Ta2AlC (P6_3/mmc), copper atom occupying an aluminum lattice site (Cu_Al) by r²SCAN -> Cu magnetic moment 0.0 μB, V_rel -0.9 Å^3, nearest Cu–Ta separation 2.84 Å, nearest Cu–Al separation 2.97 Å